We ran hybrid DFT (HSE06) on the point defect V(Cd)^0 (site 3 of 3) in MgCd3Zn2O6 (Pm) (24-atom cell, from the pure elements) (remark: doubtful: it includes the strain energy of another functional's geometry) and found that its formation energy is 5.3 eV.

We ran DFT (r2SCAN) on the AuSnSb(001) surface (P2_13) (6.6 Å film) (remark: doubtful: the cells may differ in a second way, such as a distortion that only some of them made, so their differences needn't come from the stated change) and found that its shortest distance between two atoms is 2.616 Å.